Calculated properties

Calculations on N_O-V_O in beta-Ga2O3 (charge 0, spin 1/2, on the O site with 3 Ga at a mean 1.91 Å and the O site with 4 Ga at a mean 2.01 Å, about Cs symmetry, nucleus: O with 3 Ga at 1.84 to 1.96 Å, 3.52 Å from the atom with the most spin, mean of 2 alike) with PBEsol on HSE06 geometries (remark: this charge is never the stable one) yield a ¹⁷O A_iso of -15.6 MHz, an anisotropic ¹⁷O hyperfine coupling constant b (A∥ = a + 2b) of -1.44 MHz, a nuclear quadrupole coupling constant of ¹⁷O of 5.86 MHz and a Voronoi atomic spin population ρ of 0.014 electrons.
Calculations on gaseous Mo(NH2)2 (name: diamidomolybdenum) with B2GP-PLYP-D3(BJ)//ωB97X-D3(BJ) (remark: not checked against measurements; spin-contaminated) yield a vertical electron affinity (VEA) of 0.32 eV, an adiabatic electron affinity EA_ad of 0.42 eV and an anion vertical detachment energy of 0.40 eV.
Calculations on the coherent twin on (111) whose composition plane is a cation layer in cubic NTi (#225) with PBEsol on r2SCAN geometries (remark: not checked against measurements) yield a planar fault energy of 396 mJ/m².
With detailed balance with unit sticking on rev-vdW-DF2, we obtain for the C2H4/Cu(111) adsorption system (remark: this method missed its lab check on binding energies) a log10 k_des (s⁻¹) at 200 °C of 11.6, a log10 k_des (s⁻¹) at 300 °C of 12.2 and a log10 k_des (s⁻¹) at 400 °C of 12.6.
With HSE06-D3(BJ)//r2SCAN+rVV10, we obtain for the reaction N-H* + SiMe2(nOct)(NMe2) → N-SiMe2(nOct)* + HNMe2 (SiMe2(nOct)(NMe2) = (dimethylamino)dimethyl(octyl)silane) on a-Si3N4 surface bearing 4.3 NH2 groups and 4.3 NH groups per nm² (2.33 nm² supercell) (remark: r2SCAN+rVV10 missed its lab check on barriers; its edge-sharing tetrahedra may be unusually reactive; one patch of a glass that a learned potential made; the slab has a lower form) an activation barrier from the adsorbed state of 1.55 eV and a TS energy relative to separated reactants of 0.32 eV.
With DFT (r2SCAN), we obtain for Ge (Fd-3m) with Tl on 3.12% of the Ge sites (1.4×10²¹ cm⁻³) (periodic array of neutral dopants, at the undoped r2SCAN lattice, no spin-orbit coupling, conduction band edge taken at L) (remark: not checked against measurements) an energy of the Γ valley above the CBM (undoped) of -0.062 eV, a dopant-induced change in the offset of the zone-center conduction valley from the band edge of -0.007 eV, an E_Δ − E_CBM (undoped, valley at k = 0.81 k_X) of 0.346 eV and a change in E_valley − E_c on doping for the conduction valley at k = 0.81 ΓX of -0.001 eV.
Calculations on the dissociative attachment process e + CCl3Br → Cl + CCl2Br⁻ in the gas phase with ωB97M-V//ωB97X-D3(BJ) (remark: not checked against measurements) yield a thermochemical threshold at 0 K of 0.83 eV.
With HISS, we obtain for a P_Si center in hafnon (HfO4Si) (total magnetic moment 1 μB for q = 0 and 0 μB for q = -1) (remark: one charge is never the lowest (negative U); it has rearranged away from the named sites; one vibration describes it poorly; such barriers missed their lab check, and real ones can be far lower) a classical e⁻ capture barrier (CCD curve crossing, q_initial = 0) of 0.00 eV, a Marcus barrier height for electron trapping at the defect with charge 0 of 0.01 eV, a classical hole trapping barrier from configuration-coordinate potential energy curves, defect charge -1 before capture of 1.83 eV and a Marcus barrier for hole capture in charge state -1 of 0.58 eV.
Calculations on the reaction Ru(acac)3* → Ru(CH3C(O)CHC(CH2)O)(acac)2* + H* on Ru(0001) precovered with 5.0 H per nm² (1.59 nm² cell, acac: acetylacetonate) with harmonic transition-state theory on r2SCAN+rVV10//rev-vdW-DF2 (remark: the same calculation in rev-vdW-DF2 missed its lab check on clean surfaces' barriers; the search may have missed a lower arrangement of the layer; may be too fast, as any rise to the separated fragments isn't counted) yield a log10 of the forward rate coefficient in s⁻¹ at 200 °C of 12.8, a log10 of the forward rate coefficient in s⁻¹ at 300 °C of 12.7 and a log10 of the forward rate coefficient in s⁻¹ at 400 °C of 12.7.
With B2GP-PLYP-D3(BJ)//ωB97X-D3(BJ), we obtain for the gas-phase dissociative ionization e⁻ + OSiMe3 → Si(O)Me2 + CH3⁺ + 2 e⁻ (parent molecule: trimethylsiloxyl radical) (remark: not checked against measurements) a thermochemical threshold at 0 K of 10.71 eV.
With B2GP-PLYP-D3(BJ)//ωB97X-D3(BJ), we obtain for gaseous CHF2CN (name: difluoroacetonitrile) a vertical IP of 13.83 eV and an IE_ad of 13.30 eV.
Calculations on ZnO (P63mc) at a doping level of 2.6×10²¹ cm⁻³ (6.25% substitution of Zn by Lu) (periodic neutral impurities, r2SCAN lattice of the undoped host, spin-orbit coupling neglected) with HSE06 on r2SCAN geometries (remark: this method missed its lab check) yield a theoretical doping-induced change in the separation of the host-like conduction and valence band edges of -0.236 eV.